Calculated properties

We ran r2SCAN on Ca₂Li₄MgN₆Si₂ (No. 12) and found that its rms displacement at 298 K (Li, a) is 0.105 Å, its rms displacement at 298 K (Li, b) is 0.111 Å, its rms displacement at 298 K (Li, c) is 0.098 Å, its rms displacement at 298 K (Ca, a) is 0.069 Å, its rms displacement at 298 K (Ca, b) is 0.069 Å and its rms displacement at 298 K (Ca, c) is 0.071 Å. When Sr2HfZrO6 (Fm-3m) is calculated with HSE06, the electronic permittivity is 3.93, the refractive index is 1.98, the birefringence is 0.000, the reflectance below the gap is 0.108 and the electronic polarisability is 16.6 Å³ per formula unit. When scheelite-type silver pertechnetate (No. 88) (at T = 300 K) is calculated with r2SCAN, the median free path (heat carriers) is 1.6 nm, the median speed (heat carriers) is 1.5 km/s and the median lifetime (heat carriers) is 1.3 ps. When PrPt₃B (praseodymium platinum boride) (No. 99) is calculated with r2SCAN, the highest phonon frequency is 582 cm-1, the mean phonon frequency is 179 cm-1, the Debye temperature of the mean phonon frequency is 344 K, the widest phonon gap is 188 cm-1, the zero point energy is 33.4 meV/atom and the isochoric specific heat at 298 K is 0.155 J/(g K).